Computed values

HSE06-D3(BJ)//r2SCAN+rVV10 predicts that the etch step (*O)2Si(OH)2 + HCOOH(g) → (*O)Si(OCHO)(OH)2 + *OH (HCOOH breaking the Si-O back bond; once the site has reacted with 1 H2O) on a-SiO2 (4.1 OH/nm²) (at the silicon atom originally bound to oxygen at 1.61, 1.63, 1.63 and 1.63 Å, with the 1.63 Å bond being cleaved, 1.45 nm² slab model) (remark: one patch of a glass that a learned potential made; one site of one small amorphous model; the surface is metastable, as it has a lower form) has a calculated thin-slab bandgap (before the etch step, surface states included) of 7.39 eV, a vacuum-referenced highest occupied eigenvalue of the slab prior to the step of -9.02 eV, a LUMO level of the slab before the etch step (E_vac = 0) of -1.63 eV, a calculated energy gap Eg of the thin slab with its surface states at the transition state of 7.15 eV and a calculated E_gap (thin slab, incl. surface states, products adsorbed) of 7.27 eV.
HSE06-D3(BJ)//r2SCAN+rVV10 gives the etch step (*Si)2(*SiF)SiF + HCl(g) → (*Si)2SiClF + *SiHF (HCl breaking the Si-Si dimer bond) on F/Si(100)-(2×1) with F-Si-Si-F dimers (periodic slab with a lateral area of 1.18 nm²) (remark: its k-points omit Γ, so the gap may be too wide) a calculated thin-slab bandgap (before the etch step, surface states included) of 1.88 eV, a vacuum-referenced highest occupied eigenvalue of the slab prior to the step of -7.12 eV, a LUMO level of the slab before the etch step (E_vac = 0) of -5.24 eV, a calculated energy gap Eg of the thin slab with its surface states at the transition state of 1.96 eV and a calculated E_gap (thin slab, incl. surface states, products adsorbed) of 1.93 eV.